First-principles data

formula & space group & system & functional & remark & substitution energy [eV] \\
\hline
Ti$_4$MoC$_4$N & R-3m & Bi atom occupying a Mo lattice site, sublattice concentration 1/4 & LDA & doubtful: it includes the strain energy of another functional's geometry & 8.5 \\
Mg$_3$TiZn$_8$ & P3m1 & Cd atom occupying a Mg lattice site (next to 4 Mg and 12 Zn), sublattice concentration 1/9 & HSE06 & - & 0.2 \\
Ba2Ag2AsSb & P-6m2 & Ge substituting for As, 1 in 4 & PBEsol & - & 1.1 \\
Ag$_5$PO$_4$Se & P4/nmm & Sn atom occupying a P lattice site, sublattice concentration 1/4 & HSE06 & doubtful: it includes the strain energy of another functional's geometry & 6.7 \\
WMoPd4 & P4/mmm & Ta substituting for W, 1 in 9 & r2SCAN+SOC & doubtful: it includes the strain energy of another functional's geometry & -1.1 \\
gupeiite (triiron silicide) & - & Ni atom occupying a Si lattice site, sublattice concentration 1/8 & optPBE-vdW & doubtful: it includes the strain energy of another functional's geometry & 1.7 \\
HfSn3O8 & P2 & N substituting for O (site 4 of 4), 1 in 16 & PBEsol & - & 4.6 \\
1T-titanium(IV) sulfide & P-3m1 & Fe atom occupying a Ti lattice site, sublattice concentration 1/9 & optB88-vdW & doubtful: it includes the strain energy of another functional's geometry & 3.7 \\
Mg3Sc3Rh2 & P-62m & Lu substituting for Sc, 1 in 9 & r²SCAN & - & 0.1 \\
Sc$_4$Rh$_7$Ge$_6$ & Im-3m & Al atom occupying a Ge lattice site, sublattice concentration 1/12 & PET-OMat-S (machine-learned potential) & - & 0.1 \\
Nb3Au2 & I4/mmm & Cr substituting for Au, 1 in 10 & r2SCAN+rVV10 & - & 1.2 \\
LuZn$_{12}$ & C2/m & In atom occupying a Zn lattice site (10-fold site), sublattice concentration 1/24 & PBEsol & - & 0.8 \\